MgO (space group Fm-3m), B on Mg's site next to a vacancy of O, in its lowest form at each charge / DFT-r2SCAN (remark: not checked against measurements) / lowest principal elastic dipole moment at charge +3 and E$_F$ = E$_v$ (positive sign: defect expands the lattice) 6.2 eV / intermediate principal double-force moment of the defect (elastic dipole, positive = expansive), charge +3, Fermi level at the top of the valence band 10.8 eV / largest eigenvalue of the defect force-dipole tensor at charge +3, with the Fermi level at the valence band edge (positive when the defect expands the lattice) 15.6 eV
the aqueous cleavage of the Si-O bond of SiF2-O in the ring SiF2O(SiH2O)3 (a cluster model of SiO2) by acid hydrolysis with H3O⁺, 3 further explicit waters, etchant at 1 mol/L, associative path / LC-ωPBE-D3(BJ)/SMD//B3LYP-D4 (remark: this method missed its lab check; probably too high, as the hydronium must stay beside the bond) / overall free-energy barrier ΔG‡ (25 °C, largest climb from the reactants or any earlier minimum) 79.5 kJ mol⁻¹ / log10 of the Eyring rate constant per bond (s⁻¹) at 25 °C and 1 M etchant -1.1
(111) surface of iridium with 25% of its fcc hollows occupied by oxygen in a 2×2 superstructure, O atom (in C4O4W; bonded to C; O-C 1.15 Å; one of 3 alike) of reacted W(CO)6 (split into C4O4W (on Ir and O) and 2 × CO (on Ir)), surface concentration Γ = 0.98 nm⁻² / r²SCAN on r²SCAN+rVV10 geometries (remark: other products may be lower) / initial-state Bader charge of O (no core hole) -1.11 e / final-state Bader charge of O, including the core-hole charge -0.72 e / Bader electrons gained by the adsorbate upon core-hole creation (overestimates the charge transfer) 0.90 / initial-state O 1s CLS range over like atoms (max − min) 0.35 eV
amorphous Al2O3 with 7.2 OH per nm², reaction Mo(CO)6 → Mo(CO)5* + CO at a full inhibitor layer of (dimethylamino)trimethylsilane (bound by SiMe3(NMe2) + H* → SiC3H9* + C2H7N; 2.7 per nm²), 1.11 nm² cell, gas at 10 Pa / transition-state theory on rev-vdW-DF2//r²SCAN+rVV10 (remark: not checked against measurements; from a constrained structure, not a true saddle; one patch of a glass that a learned potential made; the slab has a lower form; with estimated vibrations) / Arrhenius activation energy referenced to the adsorbed state at 250 °C 2.37 eV / log10 of the first-order rate constant for reaction of the adsorbed species, in s⁻¹, at 250 °C -10.6 / log10 of the rate constant of the reverse reaction in s⁻¹ at 250 °C 12.3 / log10 of the probability of reaction per gas-surface collision at 250 °C -22.9